With the learned potential PET-MAD, at its own relaxed structure and not DFT's, we obtain for HfMo6Ga in Pm-3, No. 200 a volume in a learned potential, at its own relaxed structure of 16.07 Å³ per atom, a formation energy in a learned potential, at its own relaxed structures of 0.002 eV per atom and an energy above rivals in a learned potential, at its own relaxed structures of 162 meV per atom.

Calculations on Cu6W5S10Br6 in Cm, No. 8 with r²SCAN+rVV10 with independent particles and HSE06's gap, at long wavelengths yield a long-wave birefringence by independent particles of 0.354 and a long-wave refractive index by independent particles of 2.67.

Calculations on Li6Co7Al16 in Fm-3m with r²SCAN, from the optical spectrum yield a plasma energy of the free electrons of 2.92 eV.

Calculations on TlAuS2 in I-42d, No. 122 with r²SCAN+rVV10 yield a density of 7.74 g/cm³, an energy above competing phases of 198 meV/atom, a cohesive energy of 3.12 eV/atom and a states at Fermi level of 0.03 per eV per atom.

Calculations on chalcopyrite CuBSe2 with r2SCAN meta-GGA yield a calculated band gap of 1.7 eV.

With r2SCAN meta-GGA, we obtain for NaGaGe in P4/nmm, No. 129 a calculated band gap of 0.0 eV.

Calculations on BiSn2Te2 in R-3m with r2SCAN meta-GGA yield a width of the hyperbolic range of photon energy of 0.00 eV, a chroma C* of 4, a lightness L* of 89, a redness a* of -1, a yellowness b* of -4 and a share of sunlight that a flat surface absorbs of 26 %.

Calculations on potassium hexachloromolybdate(IV) in I4/mmm, No. 139 with DFT-LDA yield a depth of absorption at 30.4 nm by TDDFT of 60.9 nm, a depth of absorption at 58.4 nm by TDDFT of 9.6 nm, a reflectance at 30.4 nm by TDDFT of 0.34 %, a reflectance at 58.4 nm by TDDFT of 7.8 % and a depth of absorption at 30.4 nm over that at 58.4 nm of 6.4.